According to r2SCAN+rVV10, KLiPbS2 (space group C2/m) has a CBM effective mass of 0.36 m₀.
At the r2SCAN+rVV10 level, orthorhombic magnesium telluromolybdate (MgMoTeO6) (space group P21212) shows a CBM effective mass of 1.80 m₀.